r2SCAN+rVV10 run on bare NiSi(010), in the setting Pnma, whose b is the shortest axis, reaction MoO2Cl2 → MoOCl2* + O*, 1.13 nm² cell (remark: other bonds change too; the slab has a lower form) finished: Bader partial charge on the reacting Si atom in the transition-state structure = 1.14 e, Bader partial charge on the reacting Mo atom in the transition-state structure = 1.20 e, Bader partial charge on the reacting O atom in the transition-state structure = -1.39 e
r2SCAN+rVV10 run on α-cristobalite SiO2(101) surface with 4.9 Si-H groups per nm², reaction HfCp(NMe2)3 → Hf(C5H5)(NMe2)2* + NMe2* (opening one of the surface's Si-O bonds; HfCp(NMe2)3 = (cyclopentadienyl)tris(dimethylamido)hafnium), lateral cell area: 1.63 nm² finished: Bader partial charge on the reacting Si atom in the transition-state structure = 3.25 e, Bader partial charge on the reacting O atom in the transition-state structure = -1.56 e, Bader partial charge on the reacting Hf atom in the transition-state structure = 2.42 e, Bader partial charge on the reacting N atom in the transition-state structure = -1.39 e
r2SCAN+rVV10 run on amorphous Si3N4 slab terminated by F (4.3 per nm²) and NH (4.3 per nm²), reaction Hf(NEtMe)4 → Hf(NEtMe)3* + NEtMe* (opening one of the surface's Si-N bonds; Hf(NEtMe)4 = tetrakis(ethylmethylamido)hafnium), lateral cell area: 1.16 nm² (remark: crowded by its periodic images; one patch of a glass that a learned potential made; the slab has a lower form) finished: Bader partial charge on the reacting Si atom in the transition-state structure = 3.12 e, Bader partial charge on the reacting Hf atom in the transition-state structure = 2.46 e